Simulation summary

According to PBEsol ΔSCF on r²SCAN+rVV10 geometries, a C atom (in C10H31N5Ta; bonded to 3 H and N; one of 10 alike) of reacted Ta(NMe2)5 (turned into C10H31N5Ta (with H from the slab, on O)) on amorphous SiO<sub>2</sub> with 4.1 OH groups/nm² (0.69 nm⁻² coverage) (remark: not checked against measurements; one small patch, and a learned potential made the glass; the surface is metastable, as it has a lower form; other products may be lower) has a ΔE<sub>b</sub> C 1s relative to C bonded to 3 H and N in PDMAT vapor of -0.05 eV.